Computed values

* PdYAs in Pnma, No. 62: r2SCAN + SOC (remark: The undoped crystal's own electrons and holes change the coefficient by 10 μV/K or more up to 10¹⁹ per cm³ at 300 K, up to 10²⁰ at 600 K and up to 10²⁰ at 900 K, and the second set's often at heavier doping and lower temperature too. Those values, of which some even have their sign reversed, hang on the gap, and on giving electrons and holes the same relaxation time. r2SCAN can close a real gap. HSE06 gives these bands a gap of 0.02 eV) conductivity-to-relaxation-time ratio (undoped, a direction, 300 K) 0.83 ×10¹⁸ per Ω m s, conductivity-to-relaxation-time ratio (undoped, a direction, 600 K) 2.4 ×10¹⁸ per Ω m s, conductivity-to-relaxation-time ratio (undoped, a direction, 900 K) 4.3 ×10¹⁸ per Ω m s, b-axis electrical conductivity per relaxation time σ/τ of the undoped material at 300 K 5.7 ×10¹⁸ per Ω m s, b-axis electrical conductivity per relaxation time σ/τ of the undoped material at 600 K 15 ×10¹⁸ per Ω m s, b-axis electrical conductivity per relaxation time σ/τ of the undoped material at 900 K 23 ×10¹⁸ per Ω m s